When the gas-phase dissociative electron attachment e⁻ + AsH(CF3) → AsH⁻ + CF3 is calculated with PBE0-D3(BJ)//ωB97X-D3(BJ) (remark: not checked against measurements), the thermochemical threshold energy at 0 K is 1.41 eV.
We ran B2GP-PLYP-D3(BJ)//ωB97X-D3(BJ) on the gas-phase dissociative ionization e⁻ + GeCl4(NHMe2) → GeCl3(NHMe2)⁺ + Cl + 2 e⁻ (remark: not checked against measurements) and found that its thermochemical threshold energy at 0 K is 9.28 eV.
We ran PBE0-D3(BJ)//ωB97X-D3(BJ) on the gas-phase ion-pair formation e⁻ + SiCl(NMe2)2 → SiCl(NMe2)⁺ + NMe2⁻ + e⁻ (remark: not checked against measurements) and found that its thermochemical threshold energy at 0 K is 10.02 eV.
When dissociative electron ionisation of an isolated MoF2Cl4 molecule into MoF2Cl3⁺, atomic chlorine and 2 outgoing electrons is calculated with ωB97M-V//ωB97X-D3(BJ) (remark: not checked against measurements), the thermochemical threshold energy at 0 K is 10.72 eV.
When the gas-phase dissociative electron attachment e⁻ + HfEt(NMe2)2 → HfEt(NMe2)⁻ + NMe2 is calculated with PBE0-D3(BJ)//ωB97X-D3(BJ) (remark: not checked against measurements), the thermochemical threshold energy at 0 K is 3.61 eV.
When the gas-phase dissociative ionization e⁻ + Sn(O)H → SnO⁺ + H + 2 e⁻ is calculated with r²SCAN-D4//ωB97X-D3(BJ) (remark: not checked against measurements), the thermochemical threshold energy at 0 K is 10.53 eV.
We ran CCSD(T)//ωB97X-D3(BJ) on the gas-phase dissociative ionization e⁻ + Co(SiH3)(CO) → Co(CO)⁺ + SiH3 + 2 e⁻ (remark: not checked against measurements) and found that its thermochemical threshold energy at 0 K is 9.60 eV.
When the gas-phase ion-pair formation e⁻ + SiH2(OtBu) → SiH(OtBu)⁺ + H⁻ + e⁻ is calculated with B2GP-PLYP-D3(BJ)//ωB97X-D3(BJ) (remark: not checked against measurements), the thermochemical threshold energy at 0 K is 9.71 eV.
We ran r²SCAN-D4//ωB97X-D3(BJ) on the gas-phase dissociative electron attachment e⁻ + Cu(CNMe) → Cu⁻ + CNMe (CNMe: methyl isocyanide) (remark: not checked against measurements) and found that its thermochemical threshold energy at 0 K is -0.11 eV.
We ran B2GP-PLYP-D3(BJ)//ωB97X-D3(BJ) on dissociative electron attachment to gas-phase HfClBr2 yielding HfClBr⁻ + Br (remark: not checked against measurements) and found that its thermochemical threshold energy at 0 K is 3.17 eV.
When the gas-phase DEA pathway from ZnCl2(OH2) to Cl plus a ZnCl(OH2)⁻ ion consisting of weakly bound subunits is calculated with PBE0-D3(BJ)//ωB97X-D3(BJ) (remark: not checked against measurements), the thermochemical threshold energy at 0 K is 2.33 eV.
We ran PBE0-D3(BJ)//ωB97X-D3(BJ) on the gas-phase dissociative ionization e⁻ + Ru(NH2)3 → Ru(NH2)2⁺ + NH2 + 2 e⁻ (remark: not checked against measurements) and found that its thermochemical threshold energy at 0 K is 10.56 eV.
We ran ωB97M-V//ωB97X-D3(BJ) on the gas-phase dissociative ionization e⁻ + TiCpH3 → TiCpH2⁺ (rearranged) + H + 2 e⁻ (remark: not checked against measurements; unsure, as CCSD(T) disagrees) and found that its thermochemical threshold energy at 0 K is 8.64 eV.
We ran ωB97M-V//ωB97X-D3(BJ) on dissociative electron ionisation of an isolated NbO(OH) molecule into Nb(OH)⁺, atomic oxygen and 2 outgoing electrons (remark: not checked against measurements) and found that its thermochemical threshold energy at 0 K is 13.85 eV.
When the gas-phase dissociative ionization e⁻ + MoCp(allyl)(CO)2 → Mo(allyl)(CO)2 + Cp⁺ + 2 e⁻ is calculated with ωB97M-V//ωB97X-D3(BJ) (remark: not checked against measurements; a ground state's spin is unsure), the thermochemical threshold energy at 0 K is 13.18 eV.
We ran PBE0-D3(BJ)//ωB97X-D3(BJ) on the gas-phase ion-pair formation e⁻ + MgH(NHMe) → Mg(NHMe)⁺ + H⁻ + e⁻ (remark: not checked against measurements) and found that its thermochemical threshold energy at 0 K is 9.32 eV.
We ran B2GP-PLYP-D3(BJ)//ωB97X-D3(BJ) on the reaction C2F2(g) + e⁻ → C2F(g) + F⁻(g) (parent molecule: difluoroacetylene) (remark: not checked against measurements) and found that its thermochemical threshold energy at 0 K is 2.03 eV.
When the formation of the Sn(OH)3⁺/OH⁻ ion pair in electron collisions with free Sn(OH)4 molecules is calculated with ωB97M-V//ωB97X-D3(BJ) (remark: not checked against measurements), the thermochemical threshold energy at 0 K is 10.10 eV.
We ran r²SCAN-D4//ωB97X-D3(BJ) on the gas-phase ion-pair formation e⁻ + SiMe3(OtBu) → SiMe2(OtBu)⁺ + CH3⁻ + e⁻ (remark: not checked against measurements) and found that its thermochemical threshold energy at 0 K is 9.58 eV.
When the gas-phase dissociative ionization e⁻ + AsH(vinyl) → As(vinyl) + H⁺ + 2 e⁻ is calculated with CCSD(T)//ωB97X-D3(BJ) (remark: not checked against measurements), the thermochemical threshold energy at 0 K is 16.49 eV.
We ran r²SCAN-D4//ωB97X-D3(BJ) on the gas-phase dissociative ionization e⁻ + Co(CO)2(NO)(NCMe) → Co(CO)2(NCMe) + NO⁺ + 2 e⁻ (NCMe: acetonitrile) (remark: not checked against measurements) and found that its thermochemical threshold energy at 0 K is 12.00 eV.
When the gas-phase dissociative ionization e⁻ + GaEt2Cl → GaEt2 + Cl⁺ + 2 e⁻ is calculated with B2GP-PLYP-D3(BJ)//ωB97X-D3(BJ) (remark: not checked against measurements), the thermochemical threshold energy at 0 K is 17.59 eV.
When the gas-phase dissociative electron attachment e⁻ + RuCp(CO) → RuCp⁻ + CO is calculated with r²SCAN-D4//ωB97X-D3(BJ) (remark: not checked against measurements; a ground state's spin is unsure), the thermochemical threshold energy at 0 K is 2.10 eV.
We ran PBE0-D3(BJ)//ωB97X-D3(BJ) on the reaction CF3CF2CHF2(g) + e⁻ → CF3CF2CHF(g) + F⁻(g) (parent molecule: 1,1,1,2,2,3,3-heptafluoropropane) (remark: not checked against measurements) and found that its thermochemical threshold energy at 0 K is 1.60 eV.
We ran PBE0-D3(BJ)//ωB97X-D3(BJ) on the gas-phase dissociative electron attachment e⁻ + C3H8 → nPr⁻ + H (parent molecule: propane) (remark: not checked against measurements) and found that its thermochemical threshold energy at 0 K is 4.32 eV.
When the gas-phase EI fragmentation pathway FeOCl + e⁻ → FeCl + O⁺ + 2e⁻ is calculated with PBE0-D3(BJ)//ωB97X-D3(BJ) (remark: not checked against measurements; a ground state's spin is unsure), the thermochemical threshold energy at 0 K is 18.27 eV.
When the gas-phase ion-pair formation e⁻ + Te(OH)(OEt) → Te(OH)⁻ + OEt⁺ (rearranged) + e⁻ is calculated with B2GP-PLYP-D3(BJ)//ωB97X-D3(BJ) (remark: not checked against measurements), the thermochemical threshold energy at 0 K is 6.92 eV.
When the fragmentation of an isolated Co(SiCl3)(CO) molecule into Co(CO)⁻ and SiCl3 upon electron attachment is calculated with ωB97M-V//ωB97X-D3(BJ) (remark: not checked against measurements; spin-contaminated), the thermochemical threshold energy at 0 K is 2.51 eV.
We ran r²SCAN-D4//ωB97X-D3(BJ) on the gas-phase EI fragmentation pathway SiFClI + e⁻ → SiClI + F⁺ + 2e⁻ (remark: not checked against measurements) and found that its thermochemical threshold energy at 0 K is 22.43 eV.
We ran ωB97M-V//ωB97X-D3(BJ) on the gas-phase DEA channel Re(OH)3 + e⁻ → Re(OH)2 + OH⁻ (remark: not checked against measurements; includes a large, rough spin-orbit shift; a ground state's spin is unsure) and found that its thermochemical threshold energy at 0 K is 2.27 eV.
When the gas-phase dissociative electron attachment e⁻ + HMe-amd → CH3NC(CH3)NH + CH3⁻ (parent molecule: N,N'-dimethylacetamidine) is calculated with r²SCAN-D4//ωB97X-D3(BJ) (remark: not checked against measurements), the thermochemical threshold energy at 0 K is 3.14 eV.
When the gas-phase ion-pair formation e⁻ + SiMe2(OMe) → SiMe2⁺ + OCH3⁻ + e⁻ is calculated with CCSD(T)//ωB97X-D3(BJ) (remark: not checked against measurements), the thermochemical threshold energy at 0 K is 10.08 eV.